First-principles data

## interface between In(101) and KMgF3(110)
r2SCAN+rVV10 with HSE06 band edges results
electron injection barrier: 3.00 eV

## WC(10-10) on top of AgGaSe2(110)
r2SCAN+rVV10 with HSE06 band edges results
remark: this method failed a lab check: a barrier's change between two metals on one substrate
electron injection barrier: 0.03 eV
hole injection barrier: 1.36 eV

## Ge/ZnSe0.875Te0.125 on GaAs(110)
HSE06+SOC results
remark: this method failed a lab check: barrier for electrons
conduction band lineup (ZnSe0.875Te0.125 measured from Ge): 0.090 eV

## ZnS0.0625Se0.875Te0.0625/ZnSe on a (001) GaAs substrate
HSE06+SOC results
conduction band lineup (ZnSe measured from ZnS0.0625Se0.875Te0.0625): -0.007 eV
valence band lineup (ZnS0.0625Se0.875Te0.0625 measured from ZnSe): 0.117 eV
calculated E_g(ZnS0.0625Se0.875Te0.0625): 2.209 eV
calculated E_g(ZnSe): 2.318 eV